vdW-DF-cx gives the (110) face of MoRh2Al (P4/mmm) (6.0 Å film) a work function of 4.79 eV.

PBEsol gives the (010) face of Pb3SnS4 (C2/m) (10.4 Å film) a computed band gap of 0.00 eV.

r2SCAN gives the (100) face of Au3Ag2In (Pmmn) (9.6 Å film) a mean distance to the nearest neighbour of 2.865 Å, a distance between the film's outermost nuclei of 7.805 Å and a shortest distance between two atoms of 2.850 Å.

PBEsol+D3(BJ) gives Cu3AgGe2S6 (P1) a computed band gap of 0.27 eV.

PBEsol predicts that a (110)-oriented slab of Ta3In (about 7 Å thick, with Cd for the outermost In) has a density of states within about 0.2 eV of the Fermi level of 1.028 states/eV per atom.

PBEsol gives the (11-20) face of MnNiF6 (R-3) (4.9 Å film) a net moment of 0.62 μB/atom.

r2SCAN predicts that the (110) face of Mg4RhNi (P4/mmm) (8.8 Å film) has a work function of 4.03 eV.

PBEsol predicts that BaMgAuZn (R3m) (remark: without LO-TO splitting) has a top optical phonon of 274 cm-1.

HSE06 gives ordered Mg0.5Cd0.25Hg0.25Se (Cm) a mean distance from Mg to its 4 nearest neighbours of 2.592 Å.

PBEsol gives a neutral Se vacancy (site 1 of 4) in a sheet of Hf3TaSe8 (36-atom cell) (remark: doubtful) a work function of 4.98 eV.

PET-OMAD-S (machine-learned potential) predicts that neutral tin on the rhodium site (site 3 of 3) in La2Rh4CuSn3 (P-4m2) (30-atom cell, from the pure elements) (remark: doubtful: it relaxed to a cell whose proportions differ from the given one's by over 8%) has a defect formation energy of 0.70 eV.

HSE06 predicts that the (11-20) face of Sc2N (R-3m) (6.4 Å film) has a work function of 3.21 eV.

r2SCAN gives Mg2Pb2TeSSe2 (P-1) an energy of formation of -0.93 eV/atom.

PBEsol predicts that Li substituting for Al in TiCu2Al (Fm-3m) (1 in 8) has a lattice constant a of 5.949 Å, a mean distance from the doped site to its 8 nearest neighbours of 2.550 Å and a change in volume per atom of -0.421 %.

r2SCAN predicts that sulfur substituting for oxygen (next to 2 Ta) in Ba3Ta2TiO9 (P-3m1) (1 in 27) has a lattice constant a of 5.787 Å, a lattice constant c of 7.113 Å, a mean distance from the doped site to its 2 nearest neighbours of 2.338 Å and a change in volume per atom of 2.603 %.

PET-OMat-S (machine-learned potential) predicts that Ba2RhAgN (P4/mmm) has a volume of 26.1 Å³/atom.

PBEsol predicts that RaIrPtO6 (P312) (remark: doubtful) has a volume of 15.5 Å³/atom.

LDA predicts that a neutral carbon interstitial defect in La3N2S (P-3m1) (24-atom cell, from the pure elements) (remark: doubtful: it includes the strain energy of another functional's geometry) has a defect formation energy of 1.14 eV.

HSE06 gives the (11-20) face of Cr2RhN (R3m) (8.0 Å film) (remark: doubtful: it includes the strain energy of another functional's geometry) a surface energy of 2.36 J/m2.

r2SCAN gives the (100) face of Ga4NAs2Sb (I-42m) (13.8 Å film) a mean distance to the nearest neighbour of 2.201 Å, a distance between the film's outermost nuclei of 11.89 Å and a shortest distance between two atoms of 1.973 Å.

HSE06 predicts that the (11-20) face of lead telluride (P63/mmc) (9.0 Å film) has a computed smallest direct gap of 1.552 eV. In experiments on bulk PbTe (rocksalt, Fm-3m), the smallest direct gap is 0.32 eV (300 K).

HSE12s predicts that P substituting for C (site 4 of 4) in Ta4V3C7 (R-3m) (4.76% P) has a density of states within about 0.4 eV of the Fermi level of 0.352 states/eV per atom.

PBEsol gives the (101) face of Mg2Pt4Pd2B (I4/mmm) (18.6 Å film) a surface energy of 1.84 J/m2.

LDA predicts that the (100) face of CsK2AsO4 (I-42m) (15.9 Å film) has an ionization energy of 5.06 eV.